{"formula": "alpha-Al2O3", "case": "Bi-on-Al substitution, M_tot = 1 μ_B at q = +1, M_tot = 0 μ_B at q = 0", "xc": "HSE06", "mass-weighted atomic displacement between the relaxed +1 and 0 charge states [amu^½ Å]": 2.18, "largest atomic displacement between the +1 and 0 charge states [Å]": 0.12}
{"formula": "monoclinic ZrO2", "sg": "P21/c", "case": "Nb on Zr's site next to Y on Zr's site, charge -1, spin 1/2, about C1 symmetry, nucleus: Nb with 7 O at 2.01 to 2.28 Å, part of the defect and with the most spin", "xc": "PBEsol on HSE06 geometries", "remark": "transition-metal guests' couplings missed their lab check; much of the isotropic part may be the PAW potential's error; the PAW potential put a test molecule's isotropic part far off; the orbital term is left out, and may be large", "isotropic HFCC of niobium-93 [MHz]": -130}
{"formula": "Pca2₁ HfO2 with Al on 6.25% and Mo on 3.12% of the cation sites", "case": "stress-free, one Hf29Al2MoO64 SQS, monodomain, 1 = long axis, 3 = polarization direction with fluorite as the nonpolar reference", "xc": "GGA-PBEsol", "remark": "not checked against measurements", "elastic stiffness C11 [GPa]": 317, "elastic stiffness C22 [GPa]": 376, "elastic stiffness C33 [GPa]": 378, "elastic stiffness C23 [GPa]": 123, "elastic stiffness C13 [GPa]": 91, "elastic stiffness C12 [GPa]": 117}
{"formula": "cubic BN", "case": "boron-site chromium (Cr_B), charge -1, spin 2, about Cs symmetry, nucleus: B with 4 N at 1.50 to 1.59 Å, 2.59 Å from the atom with the most spin", "xc": "HSE06", "remark": "the sign means little, as η is near 1", "¹¹B nuclear quadrupole coupling eQV_zz/h [MHz]": -0.56, "η": 0.91}
{"formula": "W diffusion along the coincidence interface of Mo(110) with Si-terminated 3C-SiC(111)", "case": "domain-matched at 6:5 surface unit cells, 19.5° twist, SiC carrying strains of 2.3% and 0.2%", "xc": "r²SCAN", "remark": "this method missed its lab check; an idealized interface; may depend on the cell's width", "E_m of the W–vacancy complex on Mo sites, ∥ [-111] [eV]": 2.53, "E_m of the W–vacancy complex on Mo sites, ∥ [1-12] [eV]": 2.53, "diffusion barrier of the W interstitial or interstitialcy along [-111] [eV]": 1.38, "diffusion barrier of the W interstitial or interstitialcy along [1-12] [eV]": 2.10}
{"formula": "reaction Rh(EtCp)(chd)* → Rh(chd)* + (EtCp)* on Rh(111) precovered with 7.6 O per nm²", "case": "1.57 nm² cell, chd: 1,3-cyclohexadiene", "xc": "harmonic transition-state theory on rev-vdW-DF2", "remark": "this method missed its lab check on clean surfaces' barriers; the layer rearranges into a lower form than its reference; includes a transfer of charge that depends on the cell, and is probably overstated; the layer has a lower arrangement that the search missed; counts from the reactant's rearranged layer; the top may be too high, as its layer is in a higher form than the reactant's; the search may have missed a lower arrangement of the layer; DFT didn't follow the whole path; may be too fast, as any rise to the separated fragments isn't counted", "lg(k_fwd/s⁻¹) at 200 °C": -2.0, "lg(k_fwd/s⁻¹) at 300 °C": 0.4, "lg(k_fwd/s⁻¹) at 400 °C": 2.0}
{"formula": "hydroxylated (101) face of α-cristobalite SiO2 with 4.9 OH nm⁻² present as single silanols", "case": "gain peak (mostly the O-H stretch of hydrogen-bonded OH bonded to Si; the higher in wavenumber of 2 such) in the infrared difference spectrum (after less before, reacting groups only, field normal to the surface, 20 cm-1 line width) of the step O-SiMe3* + Sn(NMe2)4 → O-Sn(NMe2)3* + SiMe3(NMe2) (earlier: SiMe3(NMe2) binds at O-H and loses NMe2 as HNMe2), lateral cell size 1.6 nm²", "xc": "r2SCAN+rVV10", "remark": "not checked against measurements; the product may have lower forms", "integrated absorption intensity A gained per cell, as for one IR line of equal height [km/mol]": 280}
{"formula": "amorphous In-Ga oxide (In:Ga = 1:1)", "case": "O atom (bonded to 1 In and 2 Ga; 3.32 Å from the defect) at an O vacancy (charge 0; the missing O was bonded to 1 In and 2 Ga; nearest metals In at 1.5 Å, Ga at 1.8 Å, Ga at 2.5 Å, Ga at 3.0 Å and Ga at 3.6 Å)", "xc": "r²SCAN", "remark": "such values missed their lab check; a learned potential made the glass", "oxygen-17 quadrupolar coupling C_Q [MHz]": 4.90, "quadrupole asymmetry parameter η": 0.24}